amorphous In-Ga-Zn-O (In:Ga:Zn = 1:2:1), In atom (neighbours O at 2.05, 2.17, 2.26 and 2.31 Å; H at 1.75 Å; nearest metal Ga at 2.92 Å; 1.75 Å from the defect) at an O vacancy holding one H (charge -1; as H on metal; the missing O was bonded to 2 In and 1 Ga; nearest metals Zn at 1.6 Å, Ga at 1.7 Å, In at 2.3 Å, In at 2.5 Å and In at 3.7 Å) by LAK ΔSCF on r2SCAN geometries (remark: not checked against measurements; a learned potential made the glass; metals trap two of the electrons, and in HSE06 such forms are almost never as stable as charge +1; without the cell's charged background, about 0.2 eV higher per unit of positive charge) => In 3d core-level binding energy shift relative to the In average in the defect-free film -0.06 eV